compound & symmetry & functional & remark & result \\
\hline
BaHgAsH & P4/nmm & optB88-vdW & without LO-TO splitting & ω_max(Γ) 790 cm-1 \\
TiWC₂ & P31m, No. 157 & PET-OMat-S (machine-learned potential) & - & Voigt–Reuss–Hill shear modulus 102.9 GPa; Young's modulus (Voigt–Reuss–Hill average) 269.5 GPa; elastic stiffness constant C11 337.2 GPa; elastic stiffness constant C12 199.3 GPa; elastic stiffness constant C13 129.1 GPa; elastic stiffness constant C33 549.5 GPa \\
Ta₂SiC & P6₃/mmc, No. 194 & GGA-PBEsol & - & lowest Γ-point phonon frequency excluding acoustic modes (imaginary reported as negative) 84.17 cm-1 \\
In₂CS & I-42d, No. 122 & LDA & - & mh* (harmonic average over directions) 0.203 m₀ \\